r2SCAN+rVV10 with HSE06 band edges predicts that BiOCl/W0.75Mo0.25S2 bilayer has a conduction band offset E_c(BiOCl) − E_c(W0.75Mo0.25S2) of -0.763 eV.

r2SCAN+rVV10 gives Ge2ON2(010) on top of GaF3(01-12) an interface separation energy of 1.86 J/m², a d_min (film–substrate) of 1.79 Å and an interface dipole Δ of -2.00 eV.